Zr8CN2 in #12 was studied in PBEsol, where its ΔH_f equals -0.86 eV/atom. CaSn2Te3 in P-3m1 was studied in PBEsol, where its ΔH_f equals -0.71 eV/atom. Within PBEsol, Cu2Ag in #151 is found to have a ΔH_f of 0.10 eV/atom. ZnPd4Sc5 in #123 was studied in r²SCAN+rVV10, where its ΔH_f equals -0.83 eV/atom. ZnNbSc2 in #123 was studied in r²SCAN+SOC, where its ΔH_f equals -0.12 eV/atom. Within LDA, HfTi2S6 in C2/m is found to have a ΔH_f of -1.54 eV/atom. Within BEEF-vdW, L10 PtV is found to have a ΔH_f of -0.50 eV/atom. Pd4Os3 in #12 was studied in r2SCAN, where its ΔH_f equals 0.21 eV/atom. Within SevenNet-0+D3(BJ) (machine-learned potential), SnGeS2Se2 in #8 is found to have a ΔH_f of -0.39 eV/atom. Within PET-OMAD-S (machine-learned potential), Sr2Mg2SiSn in #11 is found to have a ΔH_f of -0.51 eV/atom. Pb2CdZnCu4Te8 in #38 was studied in MS0 (remark: doubtful: it includes the strain energy of another functional's geometry), where its ΔH_f equals -0.18 eV/atom. ZnSnSe2 in #186 was studied in r²SCAN-L (remark: doubtful: it includes the strain energy of another functional's geometry), where its ΔH_f equals -0.49 eV/atom. AgCuTeO in P4/nmm was studied in MACE-MPA-0 (machine-learned potential), where its ΔH_f equals -0.29 eV/atom. SiGeC4N8 in P-43m was studied in r2SCAN (remark: doubtful: two programs disagree under PBEsol), where its ΔH_f equals -0.04 eV/atom. Within r²SCAN+SOC, Zn2Al2Au2Sc3 in #8 is found to have a ΔH_f of -0.67 eV/atom. Within r²SCAN-L, Al3CoLa3Si2 in #189 (remark: doubtful: it includes the strain energy of another functional's geometry) is found to have a ΔH_f of -0.59 eV/atom. Sn4Zn2Sr3 in #12 was studied in LDA (remark: doubtful: it includes the strain energy of another functional's geometry), where its ΔH_f equals -0.54 eV/atom. AuRb3K2O2Te in #25 was studied in PBEsol, where its ΔH_f equals -1.04 eV/atom. Within BEEF-vdW, Cu2La2AsP in #12 (remark: doubtful: it includes the strain energy of another functional's geometry) is found to have a ΔH_f of -0.95 eV/atom. Within vdW-DF-cx, Ni3V in #194 (remark: doubtful: it includes the strain energy of another functional's geometry) is found to have a ΔH_f of -0.27 eV/atom. Al2AsSb in R-3m was studied in PBEsol, where its ΔH_f equals -0.11 eV/atom. Hf8C2N3 in #12 was studied in r2SCAN, where its ΔH_f equals -1.22 eV/atom. Cd8Sr4Ca3Ba in #160 was studied in HSE06, where its ΔH_f equals -0.21 eV/atom. Ca6La3Al2GaN3 in C2/m was studied in PBEsol, where its ΔH_f equals -0.69 eV/atom.